| compound | system | method | remark | Q_Bader of Ir (ground state) [e] | Bader charge of Ir with the core hole (hole charge included) [e] |
|---|---|---|---|---|---|
| Ir(111), with a quarter layer of O in fcc hollows (2×2) | surface Ir atom (bonded to 9 Ir, and to Al of the adsorbate; 1.2 Å below the adsorbate-free surface's top heavy atom) beside reacted AlMe2(OiPr) (split into C4H10AlO (on Ir and O) and CH3 (on O)), coverage 0.98 per nm² | r²SCAN on r²SCAN+rVV10 geometries | other products may be lower | -0.56 | -0.67 |